First-principles data

Compound & Space group & Case & Theory & Volume [Å³/atom] \\
\hline
In4BiSb3S4 & P1 & - & HSE06+D3(BJ) & 27.4 \\
RbTaSCl4 & C2 & - & r2SCAN+D3(BJ) & 27.4 \\
thortveitite-type Sc2Ge2O7 & - & -1.5% biaxial strain in the (100) plane & optB88-vdW & 12.5 \\
CsAgO2 & C2/c & - & TM & 23.8 \\
GeSi11 & P-4m2 & - & r2SCAN & 20.3 \\
CaPdRuSi2 & F222 & - & PET-OMat-S (machine-learned potential) & 17.2 \\
Cs2YbCl4 & I4/mmm & - & r2SCAN & 35.8 \\
CuAg2C3N3S3 & Cm & +3.6% biaxial strain in the (001) plane & PET-OMAD-S (machine-learned potential) & 20.9 \\